DFT results

- Al4V2O9 (space group P-3c1): harmonic phonons in HSE06 (with PBEsol+U's Born charges) 1D u_rms (V, 298 K, HSE06) 0.055 Å, vanadium phonon band centre (HSE06 hybrid functional) 317 cm^-1